DFT results

Formula	Space group	Case	Functional	Volume [Å³ per atom]
Ti4Ni4GeSi3	Pm	+1% uniaxial strain along [100]	DFT (PBEsol)	13.0